DFT results

Within r2SCAN, LiBiB2O6 (R-3, No. 148) is found to have a formation energy per atom of -2.0 eV atom⁻¹.
VBr3 (P-1, No. 2) was studied in r2SCANh, where its r2SCANh band gap equals 1.66 eV and its ΔEg (smallest vertical gap minus band gap, r²SCANh) equals 0.00 eV.
Ga2BeO4 (Fd-3m, No. 227) was studied in HSE06, where its theoretical direct gap Eg^dir equals 5.92 eV.
Within rev-vdW-DF2, InSbS3 (Pnma, No. 62) is found to have a formation energy per atom of -0.5 eV atom⁻¹.
Within r2SCAN, HgRu2O6 (P-31m) is found to have a net magnetization of 0.0 μB/atom.
ReBe4N5 (Cc, No. 9) (compare: mixture) was studied in PBEsol, where its GGA-PBEsol atomic volume equals 8.49 Å^3/atom and its PBEsol formation enthalpy ΔHf at 0 K equals -0.727 eV atom⁻¹.
PdF2 (Pbcn) was studied in r2SCAN, where its modulus of elasticity in shear equals 20.8 GPa and its Young's modulus of elasticity equals 58 GPa.
NiCo2MgB2 (P6222, No. 180) was studied in r2SCAN, where its net magnetization equals 0.0 μB/atom.